Computed values

compound & space group & method & remark & low-frequency dielectric constant (at 0 K) \\
\hline
Ca5Zr4O13 & Cmc21 & LDA & not checked against measurements & 27.4 \\